{"compound": "cleavage of hydrogen from surface-bound CHNH2, with CHNH and H both staying adsorbed, on NiAl(100) terminated by aluminum", "method": "RPBE//rev-vdW-DF2", "forward barrier Ea,fwd, referenced to the adsorbed reactant [eV]": 0.93}
{"compound": "an N vacancy with added H near the interface of Al2O3 on GaN(0001)", "system": "0.9 Å into the GaN from interface 2, the N face, (000-1), of GaN against Al2O3", "method": "HSE06", "remark": "one site in one model; the passivant doesn't stay bonded at the defect", "net spin magnetic moment in charge state +3 [μB]": 1, "shortest bond length of the H atom, to N, charge state +3 [Å]": 1.021, "IAO charge on the hydrogen atom (q = +3) [e]": 0.30, "largest Hirshfeld atomic magnetic moment, on Ga, in charge state +3 [μB]": 0.19}
{"compound": "fully NH-covered TiN(111), with NH on the N sites that continue the bulk lattice", "system": "Al atom (in C2H6Al; bonded to 2 C, and to 2 N of the surface) of the adsorbed product of the step N-H* + AlMe3 → N-AlMe2* + CH4, adsorbed at an areal density of 1.08/nm²", "method": "PBEsol ΔSCF on r²SCAN+rVV10 geometries", "remark": "its lab check passed, but had no case like this; an idealized termination; its calibration, in a metal, may not carry over; the product may have lower forms", "Al 2p3/2 core-level binding energy relative to EF (calibrated against one experimental peak) [eV]": 72.94}
{"compound": "pristine GaN (10-10) facet", "system": "F atom (bonded to W, and to Ga of the surface; F-W 2.07 Å, F-surface Ga 1.98 Å) of intact adsorbed WF6, adsorbed at an areal density of 1.01/nm²", "method": "r²SCAN ΔSCF on r²SCAN+rVV10 geometries", "remark": "not checked against measurements; partly dissociated, with a bond stretched by over 18%", "EB(F 1s) − EB(F 1s, F bonded to W in WF6 gas) [eV]": -2.87, "initial-state component of the F 1s binding energy shift with respect to F bound to W in gaseous WF6 [eV]": -1.23, "F 1s BE shift due to final-state effects, referenced to F bound to W in WF6 vapor [eV]": -1.64}
{"compound": "ZB GaN containing 16.7% chromium (cation basis)", "system": "fully relaxed, single Ga40Cr8N48 SQS", "method": "r²SCAN+rVV10", "average Bader charge of Ga [e]": 1.65, "average Bader charge of Cr [e]": 1.55, "average Bader charge of N [e]": -1.63}
{"compound": "step in which adsorbed H2O and adsorbed F react to give adsorbed HF and adsorbed OH on Pt(111)", "method": "harmonic transition-state theory on rev-vdW-DF2", "remark": "this method missed its lab check on barriers; a lower minimum than the products' lies just after the saddle; the saddle is mainly another motion than the bond's breaking", "base-10 logarithm of the per-site reverse rate constant in s⁻¹ at 300 °C and unit coverages": 12.4}
{"compound": "SnS-structured monolayer SnTe", "system": "at +2% strain along the zigzag axis with the other axis held, uniform polarization reversal at fixed lattice", "method": "HSE06 on r²SCAN+rVV10 geometries", "remark": "not checked against measurements; not at this method's own saddle", "energy barrier for polarization reversal [meV per 4-atom cell]": 5.69}
{"compound": "bare WC(0001), ending in W", "system": "ordered monolayer of the thiol C10H5F17S (R-SH → RS* + ½ H2, R = 1H,1H,2H,2H-perfluorodecyl), surface density 2.73 molecules per nm², 1 in each cell", "method": "BEEF-vdW on rev-vdW-DF2 geometries", "remark": "not checked against measurements", "grafting energy per molecule from the vapour onto the ungrafted surface (favourable when negative) [eV]": -3.01, "bare-surface work function Φ0 [eV]": 5.09}
{"compound": "iridium monosilicide (IrSi)", "space_group": "Pnma, orthorhombic", "system": "Zr at the Si position", "method": "optB86b-vdW on r²SCAN geometries", "remark": "not checked against measurements", "defect formation energy of dissolved Zr, chemical potentials fixed by bulk Zr and bulk Si [eV]": 0.69}
{"compound": "magnesia (MgO)", "space_group": "Fm-3m, cubic", "system": "vacancy on the O sublattice, M_tot = 0 μ_B at q = +2, M_tot = 1 μ_B at q = +1", "method": "HISS", "remark": "this method missed its lab check", "(2+/+) double donor level above the valence band [eV]": 3.21, "(2+/+) double donor level below the conduction band [eV]": 4.60}
{"compound": "indium-doped rocksalt Zn0.67Mg0.33O, dopant site fraction 4.17%, compensating cation-vacancy site fraction 2.08%", "system": "fully relaxed, single Zn29Mg16In2O48 SQS", "method": "LDA", "remark": "the same calculation in r2SCAN+rVV10 missed its lab check", "E − Ewz [meV per formula unit]": 15.0}
{"compound": "aqueous cleavage of the Si-O bond of Si(OH)3-OC2H5 (a cluster model of deposited SiO2) by water (helped by H3PO4)", "system": "extra explicit waters: 3, etchant: 1 M, mechanism: associative, path: alternative to the lowest found", "method": "ωB97M-V/SMD//B3LYP-D4", "remark": "this method missed its lab check", "activation free energy at 25 °C (largest rise from the reactants or any earlier minimum) [kJ mol⁻¹]": 74.6}
{"compound": "N-incorporated SiO2 on the polar surfaces of 4H-SiC", "system": "Si atom (bonded to 1 H at 1.46 Å, 2 O at 1.61 to 1.66 Å and 1 N at 1.73 Å; bonded to the added H; 1.8 Å into the amorphous SiO2 from the interface at the Si face (0001) of 4H-SiC) at an O vacancy with added 2 H (charge +2; 1.3 Å into the amorphous SiO2 from the interface at the Si face (0001) of 4H-SiC) in a stack", "method": "HSE06 ΔSCF", "remark": "atoms' shifts narrowly missed their lab check; one small model of the interface; the frozen core made Si's shifts 12% too large in test molecules", "defect-induced shift in the Si 2p binding energy of the same atom [eV]": 0.05}
{"compound": "reaction Mo(C6H6)2* → Mo(cyclo[CCHCHCHCHCH])(C6H6)* + H* on Mo/Si-terminated tetragonal MoSi2(110)", "method": "harmonic transition-state theory on rev-vdW-DF2", "remark": "this method missed its lab check on barriers", "log10 of the forward rate constant in s⁻¹ at 200 °C": 9.9, "log10 of the forward rate constant in s⁻¹ at 300 °C": 10.4, "log10 of the forward rate constant in s⁻¹ at 400 °C": 10.7, "base-10 logarithm of the per-site reverse rate constant in s⁻¹ at 300 °C and unit coverages": -6.9, "base-10 logarithm of the reactive sticking coefficient at 300 °C": 0.0}
{"compound": "slab of Pca2_1 HfO2(111) in contact on both sides with the (111) surface of short-circuited palladium electrodes", "system": "6 cation layers thick, fcc Pd strained to match the film, abrupt interfaces, single domain, polarization referenced to cubic fluorite", "method": "r²SCAN+rVV10", "remark": "the same calculation in HSE06 missed its lab check", "Φn (P pointing away from the interface) [eV]": 2.65, "electron Schottky barrier height with polarization pointing toward the interface [eV]": 2.48, "p-type Schottky barrier with polarisation pointing away from the interface [eV]": 2.29, "depth of the valence-band maximum below the electrode Fermi level (P toward the interface) [eV]": 2.46}
{"compound": "reaction Hf(CH3)2Cp2* + H* → Hf(CH3)2(Cp)* + CpH* on Hf/N-terminated HfN(100)", "method": "harmonic transition-state theory on r²SCAN+rVV10//rev-vdW-DF2", "remark": "the same calculation in rev-vdW-DF2 missed its lab check on barriers; an adsorbed state has a lower form, perhaps behind a barrier; the saddle is only one stage's, and another may be higher; a lower minimum lies just before the saddle; DFT didn't follow the whole path", "log₁₀(k1/s⁻¹), forward step, per site with θ = 1 for each adsorbed reactant, T = 200 °C": -1.5, "log₁₀(k1/s⁻¹), forward step, per site with θ = 1 for each adsorbed reactant, T = 300 °C": 0.7, "log₁₀(k1/s⁻¹), forward step, per site with θ = 1 for each adsorbed reactant, T = 400 °C": 2.2}
{"compound": "hydroxylated α-cristobalite SiO2(101) (single silanols, 4.9 OH/nm²)", "system": "reaction O-H* + O-SiH3* → (O)2SiH2* + H2 (later ligand exchange; following O-H* + SiH3(NiPr2) → O-SiH3* + HNiPr2; the grafted Si is bonded to one O of the surface), calculated in a cell of 1.63 square nanometers", "method": "r²SCAN+rVV10", "ΔE_ZPE for the activation barrier [eV]": -0.07, "ΔZPE of the reaction to the separated products [eV]": -0.19}
{"compound": "amorphous phase of Ga2O3", "system": "one triplet O2 molecule, at one cell's bottleneck, in a ring of 5 Ga and 5 O atoms, centred 1.66 Å from the nearest atom of the undisturbed glass, closest contact O to Ga 2.28 Å", "method": "rev-vdW-DF2 on r²SCAN+rVV10 geometries", "remark": "not checked against measurements; a learned potential made the glass; bonds of the glass change; the search can miss sites where the gas takes an electron or reacts; a lower path may be missing", "activation energy of permeability (peak of the lowest-barrier path across the glass, gas-phase reference) [eV]": 3.29, "percolation barrier for diffusion through the glass, measured from the deepest site [eV]": 2.41}
{"compound": "GeH2(OH)-SiH3 + H2SO5 reaction in water (Ge–Si bond oxidation, cluster model of SiGe)", "system": "multi-step oxidation pathway, 3 extra explicit waters, 1 mol L⁻¹ pre-associated etchant", "method": "ωB97M-V/SMD//B3LYP-D4", "remark": "this method missed its lab check; the change with temperature is unreliable; ωB97M-V's barriers for Ge and SiGe are far above those from measured etch rates", "activation free energy at 80 °C (largest rise from the reactants or any earlier minimum) [kJ mol⁻¹]": 93.6, "per-bond log10 TST rate (rate in s⁻¹) for 1 M preassociated etchant at T = 80 °C": -1.0, "activation free energy at 130 °C (largest rise from the reactants or any earlier minimum) [kJ mol⁻¹]": 103.4, "per-bond log10 TST rate (rate in s⁻¹) for 1 M preassociated etchant at T = 130 °C": -0.5}
{"compound": "amorphous In-Zn-O with In:Zn = 2:1", "system": "Zn atom (bonded to 4 O; 2.42 Å from the defect) at interstitial H (charge +1; as a hydroxyl; nearest metals Zn at 2.3 Å, Zn at 2.4 Å, In at 2.7 Å, Zn at 2.9 Å and In at 2.9 Å)", "method": "LAK on r²SCAN geometries", "remark": "such values missed their lab check; a learned potential made the glass", "nuclear quadrupole coupling constant C_Q of ⁶⁷Zn [MHz]": 32.5}
{"compound": "bilayer of a-Al2O3 on top of a-In3GaZn2O8", "system": "O atom (bonded to 1 Ti at 1.74 Å, 1 Al at 1.97 Å and 1 In at 2.44 Å; bonded to the added Ti; 0.7 Å into the amorphous In3GaZn2O8 from the interface) at Ti on In's site with added H (charge +2; 1.9 Å into the amorphous In3GaZn2O8 from the interface) in a stack", "method": "PBEsol ΔSCF on HSE06 geometries", "remark": "atoms' shifts narrowly missed their lab check; one small model of the interface", "O 1s BE shift (reference: mean peak position inside the amorphous In3GaZn2O8, defect absent) [eV]": 0.47, "O 1s initial-state shift with respect to the average binding energy in the interior of the amorphous In3GaZn2O8 without the defect [eV]": 0.34, "final-state contribution to the O 1s core-level shift relative to the mean line inside defect-free amorphous In3GaZn2O8 [eV]": 0.13}
{"compound": "zinc-blende SiGe", "system": "Pd at the Si position, an ordered alloy, charge +1, spin 1/2, about C3v symmetry, nucleus: Ge with 3 Si at 2.39 to 2.42 Å and 1 Pd at 2.45 Å, 4.06 Å from the atom with the most spin, mean of 3 alike", "method": "PBEsol on HSE06 geometries", "remark": "sensitive to the k-mesh; rough, as it's sensitive to the k-mesh; the isotropic part lacks core polarization", "⁷³Ge Fermi contact hyperfine interaction [MHz]": -4.62, "anisotropic ⁷³Ge hyperfine coupling constant b (A∥ = a + 2b) [MHz]": -1.45}
{"compound": "hafnia (HfO2)", "space_group": "Pca2_1, orthorhombic", "system": "W at the Hf position, charge 0, spin 1, about C1 symmetry, nucleus: Hf with 7 O at 2.04 to 2.25 Å, 3.51 Å from the atom with the most spin", "method": "r²SCAN on HSE06 geometries", "remark": "hardly checked against measurements for such a metal; the electron may be partly the host's own; the isotropic part lacks core polarization", "isotropic component of the ¹⁷⁷Hf hyperfine tensor [MHz]": 5.47, "¹⁷⁷Hf dipolar HFC A_dip (A∥ = A_iso + 2A_dip) [MHz]": 0.32}
{"compound": "the reaction H2* → 2 H* on Si-terminated tetragonal WSi2(112) precovered with 9.6 Cl per nm²", "system": "1.24 nm² cell", "method": "harmonic transition-state theory on RPBE//rev-vdW-DF2", "remark": "the surface itself rearranges; the layer rearranges into a lower form than its reference; the barrier may be far too high, as the path may not begin at the reactant's lowest pose; the saddle has no imaginary mode on a rigid slab; counts from the reactant's rearranged layer; the search may have missed a lower arrangement of the layer; may include a further rebuilding of the surface; DFT didn't follow the whole path", "base-10 logarithm of the per-site reverse rate constant in s⁻¹ at 300 °C and unit coverages": 6.0}
{"compound": "TiAl3", "space_group": "I4/mmm", "system": "S migration by the interstitial mechanism, in the slowest direction, along [001]", "method": "PBEsol + harmonic transition-state theory on rescaled r²SCAN geometries and vibrations", "remark": "not checked against measurements; one saddle of the network is mostly a move of host atoms, with an assumed prefactor; most of the impurity would be trapped at vacancies, so a measured diffusivity would be lower", "log₁₀[D(100 °C)/(m² s⁻¹)]": -20.6, "log₁₀[D(400 °C)/(m² s⁻¹)]": -13.4, "log₁₀[D(800 °C)/(m² s⁻¹)]": -10.2, "diffusion activation energy Q (from the slope of the Arrhenius plot at 400 °C) [eV]": 1.19, "log10 of the diffusion pre-exponential factor D0 (m²/s) at 400 °C": -4.5}
{"compound": "rutile germania", "space_group": "P4_2/mnm, tetragonal", "system": "vacancy–As defect pair (V(O)–As(Ge)), charge 0, spin 1/2, about Cs symmetry, nucleus: O with 2 Ge at 1.82 to 1.86 Å and 1 As at 1.99 Å, 4.59 Å from the atom with the most spin", "method": "HSE06", "remark": "this charge is never the stable one", "¹⁷O principal hyperfine coupling constant (smallest in magnitude) [MHz]": -29.8, "¹⁷O principal hyperfine coupling constant (middle by magnitude) [MHz]": -30.0, "¹⁷O principal hyperfine coupling constant (largest in magnitude) [MHz]": -50.1, "core-polarization contribution to the ¹⁷O isotropic hyperfine coupling constant [MHz]": 5.07}
{"compound": "Ru(tmm)(CO)3 adsorbed on Ru(10-15) precovered with 8.9 O per nm²", "system": "1.69 nm² cell, tmm: trimethylenemethane", "method": "optB88-vdW//rev-vdW-DF2", "remark": "the same calculation in rev-vdW-DF2 missed its lab check on clean surfaces; the layer rearranges into a higher form than its reference, and a lower one may exist; an adsorbed state may be short-lived; it may split as it lands; the layer has a lower arrangement that the search missed; the search may have missed a lower arrangement of the layer", "coverage-induced change in adsorption energy from the clean surface (positive if weaker) [eV]": 1.87}
{"compound": "an extra Ni atom in amorphous sp²-bonded BN", "system": "charge 0, mean over cells' lowest sites", "method": "PBEsol on r²SCAN geometries", "remark": "not checked against measurements; the glass is a bond-switching model; the glass settled further in some cells", "dissolution energy relative to bulk Ni [eV]": 0.89, "dissolution energy with respect to a free Ni atom [eV]": -4.57}
{"compound": "amorphous In-Ga-Zn oxide (In:Ga:Zn = 2:1:2)", "system": "O atom (bonded to 1 In, 1 Ga and 1 Zn; 3.16 Å from the defect) at an O vacancy holding one H (charge -1; as H on metal; the missing O was bonded to 2 In and 2 Zn; nearest metals In at 2.0 Å, Zn at 2.0 Å, In at 2.1 Å, Zn at 2.3 Å and Ga at 3.4 Å)", "method": "r2SCAN", "remark": "such values missed their lab check; a learned potential made the glass; it may ionize in a larger cell; metals trap two of the electrons, and in HSE06 such forms are almost never as stable as charge +1", "C_Q (e²qQ/h) of ¹⁷O [MHz]": 4.88, "EFG tensor asymmetry": 0.08}
{"compound": "the gas-phase reaction Ru(C2H5)Cp(CO)2 + Si(OH)2(OSiH3)2 → Ru(OSi(OH)(OSiH3)2)Cp(CO)2 + C2H6", "system": "second reactant: a molecular model of a geminal silanol; surface modeled: silica", "method": "ωB97X-D3(BJ)", "entropy of the singlet transition state for step 1 of 2 relative to the separated reactants at 298 K and 1 bar [J/(mol K)]": -205.8, "zero-point part of the activation enthalpy with respect to the separated reactants in step 1 of the 2-step singlet mechanism [kJ mol⁻¹]": -6.6}
{"compound": "amorphous Ga-Zn-O with Ga:Zn = 5:1", "system": "O atom (bonded to 3 Ga; 3.85 Å from the defect) at interstitial H (charge -1; as a hydroxyl; nearest metals Zn at 2.5 Å, Ga at 2.5 Å, Ga at 2.6 Å, Ga at 2.6 Å and Ga at 2.8 Å)", "method": "r2SCAN", "remark": "not checked against measurements; a learned potential made the glass; metals trap two of the electrons; without the cell's charged background, about 0.2 eV higher per unit of positive charge; with the core hole its sign may differ", "initial-state O 1s binding energy relative to the average for oxygen in the defect-free film [eV]": 0.41, "initial-state chemical shift of the O 1s XPS binding energy from the same atom's defect-free value [eV]": -0.04}
{"compound": "AlN(10-10) slab whose top Al atoms each carry one NH2 and whose top N atoms each carry one H", "system": "reaction N-AlMe2* + H → N-AlMe(CH2)* + H2 (hydrogen abstraction by a radical; following N-H* + AlMe3 → N-AlMe2* + CH4; the grafted Al is bonded to one N and one NH2 of the surface), calculated in a cell of 0.93 square nanometers", "method": "transition-state theory on rev-vdW-DF2//r²SCAN+rVV10", "remark": "not checked against measurements", "log10 surface reaction rate constant (s⁻¹, from the adsorbed state, 100 °C)": 10.7, "log10 surface reaction rate constant (s⁻¹, from the adsorbed state, 200 °C)": 11.3, "log10 surface reaction rate constant (s⁻¹, from the adsorbed state, 300 °C)": 11.6, "log10 surface reaction rate constant (s⁻¹, from the adsorbed state, 400 °C)": 11.9}